Computed values

triclinic Cd3Na14Sb4O20 (#2); r2SCAN; E_f: -1.70 eV atom⁻¹
orthorhombic LiBiZnO6S (#62); PBEsol; E_f: -1.58 eV atom⁻¹